Computed values

MnI<sub>3</sub> (P6<sub>3</sub>/mcm), parallel spin alignment; r2SCAN+rVV10; calculated energy gap: 0.00 eV